| crystal | symmetry | case | functional | remark | conduction band minimum below the vacuum level [eV] | expt. |
|---|---|---|---|---|---|---|
| ordered SnMg₀.₂₅Cd₀.₇₅O₂ | - | sheet | WC | doubtful | 3.0 | - |
| zinc-blende GaAs | F-43m | (110) surface, 10.2 Å film | r2SCAN | - | 4.1 | electron affinity 4.07 eV (single crystal, (110) face, photoelectric threshold minus gap) |
| alpha-quartz GeO₂ | - | (0001) surface, 7.7 Å film | optB86b-vdW | - | 5.9 | - |
| CdPbSSe | R3m | (11-20) surface, 8.2 Å film | vdW-DF-C09 | - | 3.7 | - |
| ferroelectric LiNbO₃ | - | (11-20) surface, 5.1 Å film | PBE | - | 2.7 | LiNbO3 (R3c): electron affinity 1.5 eV |
| scheelite-type NaReO₄ | - | (001) surface, 11.5 Å film | r2SCAN | - | 4.6 | - |
| Sb₂SSeTe | - | neutral point defect Va_Te (3-fold site) in a sheet, 20-atom cell | PBE | doubtful | 4.7 | - |
| monoclinic NiWO₄ | - | (001) surface, 7.4 Å film | PBEsol | - | 6.0 | - |
| wurtzite ZnO | P63mc | (10-10) surface, 8.5 Å film | PBE | - | 4.8 | electron affinity 4.6 eV (single crystal, (10-10) face, sputtered and annealed, extrapolated to time zero after annealing, ARUPS) |
| ThSiO₄ | I4₁/amd | (110) surface, 7.6 Å film | r2SCAN+SOC | - | 2.6 | - |
| SnGeSeTe | R3m | (11-20) surface, 6.4 Å film | PBE | - | 4.2 | - |
| Ga₂NAs | R3m | (11-20) surface, 7.3 Å film | LDA | - | 4.7 | - |
| ordered CrICl₀.₅Br₁.₅ | - | sheet | MS2 | doubtful | 4.4 | - |
| CaMg₂Bi₂ | P-3m1 | (0001) surface, 15.2 Å film | r2SCAN | - | 2.7 | - |
| SnO₂ | P3₂21 | (0001) surface, 6.3 Å film | PBE | - | 6.3 | SnO2 (P42/mnm): electron affinity 4.9 eV |
| wurtzite AlN | P63mc | (11-20) surface, 6.3 Å film | PBE | - | 3.1 | AlN (wurtzite, P63mc): electron affinity 1.9 eV (298 K) |
| YNbO4 | P2/c | (001) surface, 5.3 Å film | PBE0@PBE | - | 2.0 | - |
| GeSi5 | P3m1 | (11-20) surface, 7.8 Å film, hydrogen-capped | PBE | - | 3.4 | - |
| ordered Mg₀.₅Zn₀.₅O | R3m | (11-20) surface, 6.5 Å film | PBE | - | 3.6 | - |
| ordered Hf₀.₅Zr₀.₅S₂ | P2/m | sheet, 2 layers | HSE06 | - | 5.1 | - |
| monoclinic NaOH | - | (010) surface, 6.8 Å film | PBEsol | - | 1.4 | - |
| ordered Mg₀.₅Cd₀.₂₅Zn₀.₂₅O | P3m1 | (11-20) surface, 8.4 Å film | PBEsol+D3 | - | 3.9 | - |
| CuPt-ordered InSb₀.₅As₀.₅ | - | (11-20) surface, 9.1 Å film | RPBE | - | 3.7 | - |
| BiSbSeTe₂ | - | sheet | PBEsol | doubtful | 3.7 | - |
| GaAlN2 | Pmc21 | (010) surface, 10.9 Å film | PBEsol | - | 3.6 | - |
| MgI₂ | - | sheet | TPSS | - | 2.6 | - |
| ordered Hf₀.₅Zr₀.₅O₂ | C2/m | (100) surface, 11.8 Å film | PBEsol | doubtful: the cell's symmetry or starting geometry may have kept it from a lower structure | 3.3 | - |
| AlH₃ | R-3c | (11-20) surface, 6.6 Å film | PBEsol | - | 4.0 | - |
| Ba4In2S5Te2 | P4/mbm | (100) surface, 4.2 Å film | PBE0@PBE | - | 2.3 | - |
| alpha-Sn | Fd-3m | (001) surface, 8.2 Å film, hydrogen-capped | PBEsol | - | 4.0 | - |
| Bi₃SbS₆ | - | sheet | PBE | doubtful | 4.3 | - |
| LaOBiSeS | - | sheet | r2SCAN | - | 4.3 | - |